{"formula": "wurtzite MgTe", "case": "at 1.5 gigapascals", "xc": "PBE", "ΔV/V [%]": -3.985}
{"formula": "KAuSeO₆", "sg": "No. 149", "case": "at 4 gigapascals", "xc": "PBE", "ΔV/V [%]": -7.390}
{"formula": "Ta₂Nb₂CN₃", "sg": "No. 139", "case": "at 5 gigapascals", "xc": "r2SCAN", "ΔV/V [%]": -1.462}
{"formula": "SrCeCuO4", "sg": "I4mm", "case": "at 10 GPa", "xc": "PBE", "ΔV/V [%]": -7.064}
{"formula": "La2CH2", "sg": "I-4m2", "case": "at 6 GPa", "xc": "r2SCAN", "ΔV/V [%]": -15.58}
{"formula": "ZrTi2N3", "sg": "P-3m1", "case": "at 7.5 GPa", "xc": "PBEsol", "ΔV/V [%]": -2.481}
{"formula": "3R-WS₂", "case": "at 1.5 gigapascals", "xc": "PBE+D3(BJ)", "ΔV/V [%]": -2.603}
{"formula": "ruthenium molybdenum nitride (RuMoN₂)", "sg": "No. 166", "case": "at 2 gigapascals", "xc": "r2SCAN", "ΔV/V [%]": -0.587}
{"formula": "HfVCSi", "sg": "No. 160", "case": "at 20 gigapascals", "xc": "PBEsol", "ΔV/V [%]": -8.847}
{"formula": "ordered Zr₀.₂₅Ti₀.₇₅O₂", "sg": "No. 115", "case": "at 8 gigapascals", "xc": "PBE", "ΔV/V [%]": -4.274}
{"formula": "nickel gold silicide (NiAuSi₄)", "sg": "No. 123", "case": "at 6 gigapascals", "xc": "PBE", "ΔV/V [%]": -4.436}
{"formula": "ruthenium cobalt silicide (RuCoSi₄)", "sg": "No. 166", "case": "at 6 gigapascals", "xc": "PBE", "ΔV/V [%]": -3.198}
{"formula": "niobium molybdenum nitride (NbMoN₂)", "sg": "No. 156", "case": "at 8 gigapascals", "xc": "PBEsol", "ΔV/V [%]": -3.210}
{"formula": "TaMoS2Se2", "sg": "P3m1", "case": "at 4.5 GPa", "xc": "PBE+D3(BJ)", "ΔV/V [%]": -6.642}
{"formula": "β-tridymite SiO₂", "sg": "No. 194", "case": "at 4 gigapascals", "xc": "r2SCAN", "ΔV/V [%]": -2.396}
{"formula": "ordered GeS₀.₅Se₀.₂₅Te₀.₂₅", "sg": "No. 119", "case": "at 8 gigapascals", "xc": "PBE", "ΔV/V [%]": -10.54}
{"formula": "Hf₂WSiC₄", "sg": "No. 156", "case": "at 6 gigapascals", "xc": "r2SCAN", "ΔV/V [%]": -2.977}
{"formula": "CdInAlO4", "sg": "R3m", "case": "at 10 GPa", "xc": "PBE", "ΔV/V [%]": -5.832}
{"formula": "Mg₂ScPO₂", "sg": "No. 139", "case": "at 16 gigapascals", "xc": "r2SCAN", "ΔV/V [%]": -10.10}
{"formula": "Ni₃Cu₃Sn₂ intermetallic", "sg": "No. 166", "case": "at 10 gigapascals", "xc": "PBE", "ΔV/V [%]": -6.154}
{"formula": "ordered Al₀.₂₅Ga₀.₇₅Sb", "sg": "No. 156", "case": "at 6 gigapascals", "xc": "PBE", "ΔV/V [%]": -9.890}
{"formula": "magnesium titanium oxide (MgTiO₃)", "sg": "No. 167", "case": "at 3 gigapascals", "xc": "PBEsol", "ΔV/V [%]": -1.458}
{"formula": "Ba₂OTe", "sg": "No. 156", "case": "at 1.5 gigapascals", "xc": "PBE", "ΔV/V [%]": -5.864}
{"formula": "Mo2Ru2CN3", "sg": "P3m1", "case": "at 4 GPa", "xc": "r2SCAN", "ΔV/V [%]": -1.672}
{"formula": "titanium niobium oxide (TiNbO₄)", "sg": "No. 115", "case": "at 6 gigapascals", "xc": "PBEsol", "ΔV/V [%]": -3.227}
{"formula": "GeSnSTe", "sg": "P4/mmm", "case": "at 1 GPa", "xc": "r2SCAN", "ΔV/V [%]": -1.794}
{"formula": "GeBiInTe₄", "sg": "No. 119", "case": "at 6 gigapascals", "xc": "PBE", "ΔV/V [%]": -11.43}
{"formula": "HfNbNi₂ intermetallic", "sg": "No. 123", "case": "at 3 gigapascals", "xc": "PBEsol", "ΔV/V [%]": -1.571}
{"formula": "ordered In₀.₅Al₀.₅Sb", "sg": "No. 160", "case": "at 4 gigapascals", "xc": "PBE", "ΔV/V [%]": -7.538}
{"formula": "L10 PtZn", "case": "at 12 gigapascals", "xc": "PBE", "ΔV/V [%]": -5.745}
{"formula": "Ca4NSbBr2", "sg": "I-4m2", "case": "at 4 GPa", "xc": "PBEsol", "ΔV/V [%]": -8.121}
{"formula": "ordered Ga₀.₇₅Al₀.₂₅Te₀.₁₂₅Se₀.₈₇₅", "sg": "No. 156", "case": "at 4 gigapascals", "xc": "r2SCAN+D3(BJ)", "ΔV/V [%]": -9.089}